Calculated properties

Al3 Ca2 Ge1 (space group Cm, monoclinic) by r²SCAN -> crystallographic density D_x 2.94 g/cm^3, signed distance to the hull of all other phases (positive above) 80 meV atom⁻¹, cohesive energy E_c 3.53 eV per atom, total density of states (TDOS) at E_F 0.39 per eV per atom
Co1 La4 Sn1 (space group C2/m, monoclinic) by GGA-PBEsol -> crystallographic density D_x 7.21 g/cm^3, signed distance to the hull of all other phases (positive above) 12 meV atom⁻¹, total density of states (TDOS) at E_F 1.01 per eV per atom